Task: estimate the r²SCAN result for tetragonal Ba2IrPt3Sb4 [P-4m2].
Answer: volume 24.1 Å³/atom

Q: What does r²SCAN+rVV10 give for rhombohedral TlErTe2 [R-3m]?
A: The volume is 33.5 Å³/atom.

Q: What does r²SCAN give for monoclinic Sr3Cu2Si4 [C2/m]?
A: The volume is 22.6 Å³/atom.

Task: estimate the r²SCAN+rVV10 result for Rb2Pm2PaS6 [C2/m].
Answer: volume 30.8 Å³/atom

Q: What does r²SCAN+rVV10 give for C10H13ClN2O4S [C2/m]?
A: The volume is 10.1 Å³/atom.

Q: What does r²SCAN+rVV10 give for CdIn6Cl8 [R-3]?
A: The volume is 29.6 Å³/atom.

Q: What does r²SCAN+rVV10 give for AgHgCl [Pmn21]?
A: The volume is 23.5 Å³/atom.

Q: What does r²SCAN+rVV10 give for monoclinic SrIn2PaI8 [P2/m]?
A: The volume is 46.0 Å³/atom.

Q: What does r²SCAN+rVV10 give for orthorhombic BaYCuTe2S [Cmcm]?
A: The volume is 27.6 Å³/atom.

Q: What does r²SCAN give for SrCaMgAl [F-43m]?
A: The volume is 30.4 Å³/atom.

Q: What does r²SCAN give for hexagonal Sc2Ga [P6_3/mmc]?
A: The volume is 20.3 Å³/atom.

Task: estimate the r²SCAN result for tetragonal Y4Rh2CuGa [P4/mmm].
Answer: volume 20.9 Å³/atom

Q: What does r²SCAN give for trigonal TaNb4V [P-3m1]?
A: The volume is 17.5 Å³/atom.

Q: What does r²SCAN give for tetragonal CrMn2Co [P4/mmm]?
A: The volume is 12.6 Å³/atom.

Task: estimate the r²SCAN+rVV10 result for monoclinic CsKCuBr4 [P2_1/m].
Answer: volume 33.0 Å³/atom

Q: What does r²SCAN+rVV10 give for monoclinic CsTl3Br6 [P2_1/c]?
A: The volume is 36.4 Å³/atom.

Q: What does r²SCAN give for Hf3S [Cmcm]?
A: The volume is 18.8 Å³/atom.

Task: estimate the r²SCAN result for rhombohedral BaPtCuAl [R3m].
Answer: volume 23.5 Å³/atom

Task: estimate the r²SCAN+rVV10 result for trigonal HfSnBr6 [P-31c].
Answer: volume 33.4 Å³/atom

Task: estimate the r²SCAN result for tetragonal SrPd8Cu4 [I4/mmm].
Answer: volume 15.2 Å³/atom

Task: estimate the r²SCAN result for monoclinic Sr2TiS8O28 [P2_1/c].
Answer: volume 14.6 Å³/atom

Q: What does r²SCAN give for orthorhombic Ag5BS4 [Pmmn]?
A: The volume is 18.5 Å³/atom.

Q: What does r²SCAN give for orthorhombic Ba5Pt2Au2 [Cmce]?
A: The volume is 33.7 Å³/atom.

Q: What does r²SCAN+U give for trigonal CaNpZrO6 [P-31c]?
A: The volume is 14.5 Å³/atom.

Q: What does r²SCAN give for orthorhombic Hf6Fe5Ga [Immm]?
A: The volume is 16.1 Å³/atom.

Q: What does r²SCAN give for orthorhombic FeRu4Ir3 [Pmn2_1]?
A: The volume is 13.6 Å³/atom.

Q: What does r²SCAN+U give for rhombohedral FeTa3(PO4)6 [R3]?
A: The volume is 14.1 Å³/atom.

Task: estimate the r²SCAN+rVV10 result for triclinic C17H15IO2S [P-1].
Answer: volume 10.2 Å³/atom

Q: What does r²SCAN give for Rh8In [I4/mmm]?
A: The volume is 14.4 Å³/atom.

Task: estimate the r²SCAN result for monoclinic Ca3InGa3 [C2/m].
Answer: volume 25.4 Å³/atom

Q: What does r²SCAN give for tetragonal La2Ni4AgP3 [P-4m2]?
A: The volume is 16.0 Å³/atom.

Task: estimate the r²SCAN result for CaCu2Ga [R-3m].
Answer: volume 18.9 Å³/atom